crystal  space group  method  shortest In–Te distance [angstrom]
In3Te  Imm2  r2SCAN+rVV10  3.04